Simulation summary

| crystal | space group | method | remark | ΔE$_f$ [eV per atom] | experimental value |
|---|---|---|---|---|---|
| AlIrMnTa | F-43m, no. 216 | DFT (LDA) | - | -0.6 | - |
| FeMnNi$_6$ | Cmmm, no. 65 | SevenNet-0 (machine-learned potential) | - | 0.0 | - |
| Au$_2$ClSb | R3m, no. 160 | DFT-PBEsol | - | 0.0 | - |
| GeZrTa2O8 | P-4m2 | MACE-MPA-0 (machine-learned potential) | - | -2.7 | - |
| AsNb | Fm-3m, no. 225 | rSCAN | doubtful: it includes the strain energy of another functional's geometry | -0.3 | - |
| AgCuPdSn | Pm, no. 6 | WC | doubtful: it includes the strain energy of another functional's geometry | -0.2 | - |
| Cu3Sb2 | Pn-3m | DFT-PBEsol | - | 0.3 | - |
| BiLiO$_3$ | R-3c, no. 167 | DFT (LDA) | - | -1.5 | - |
| C$_5$TaTi$_4$ | I4/mmm, no. 139 | DFT (LDA) | - | -0.9 | - |
| CoFeMnPd | P4mm, no. 99 | DFT-PBEsol | - | 0.1 | - |
| B$_4$ThW | Cmmm, no. 65 | DFT-r2SCAN | - | -0.6 | - |
| B$_2$Fe$_{13}$Sm$_3$ | P6/mmm, no. 191 | DFT-PBE | - | -0.1 | - |
| CPbSiSn | Pmn2$_1$, no. 31 | MACE-MPA-0 (machine-learned potential) | - | 0.2 | - |
| tetragonal InTe | - | DFT-r2SCAN | - | -0.4 | formation enthalpy -17.2 kcal/mol, or -0.373 eV/atom (298 K) |
| CdPbSn | Fmmm, no. 69 | DFT (LDA) | - | 0.0 | - |
| CoFe$_2$Ru | P4/mmm, no. 123 | DFT-PBE | - | 0.1 | - |
| CCrNTi | R3m, no. 160 | SCAN | doubtful: it includes the strain energy of another functional's geometry | -0.9 | - |
| ordered PdGe$_{0.5}$Si$_{0.5}$ | Pmn2$_1$, no. 31 | DFT (LDA) | doubtful: it includes the strain energy of another functional's geometry | -0.5 | - |
| Ru$_{2}$CoPtAl$_{4}$ | P4/mmm, #123 | WC | doubtful: it includes the strain energy of another functional's geometry | -0.7 | - |
| FePt2Ni9 | P4/mmm | DFT-PBE | - | -0.1 | - |
| CdMn4P4S | I4/mmm | MACE-MPA-0 (machine-learned potential) | - | 0.0 | - |
| C$_4$GdRu | Pbam, no. 55 | PBE+U | - | 0.5 | - |
| O$_{10}$Sn$_3$Ti$_2$ | Cmm2, no. 35 | MACE-MPA-0 (machine-learned potential) | - | -2.3 | - |
| TiTaAlC | P-3m1 | DFT-r2SCAN | doubtful: it includes the strain energy of another functional's geometry | -0.7 | - |
| ordered Cd$_{0.5}$Zn$_{0.5}$O | P3m1, no. 156 | DFT-PBE | - | -1.2 | - |
| CRu$_2$Si | P2$_1$, no. 4 | DFT-PBEsol | - | 0.1 | - |
| C$_4$HfNbTa$_2$ | Pmm2, no. 25 | DFT-PBEsol | - | -0.8 | - |
| In$_2$PSiW$_2$ | Amm2, no. 38 | DFT (LDA) | - | 0.0 | - |
| InNaO$_4$Sn | Pmc2$_1$, no. 26 | DFT-PBEsol | doubtful: it includes the strain energy of another functional's geometry | -1.7 | - |
| Na3Zr3In2C2 | P-4m2 | DFT-PBEsol | - | 0.1 | - |
| In$_2$Pb$_3$S$_6$ | P3m1, no. 156 | PET-OMat-S (machine-learned potential) | doubtful: it includes the strain energy of another functional's geometry | -0.4 | - |
| NbO$_6$Pb$_2$Zr | P4mm, no. 99 | SevenNet-l3i5 (machine-learned potential) | - | -2.2 | - |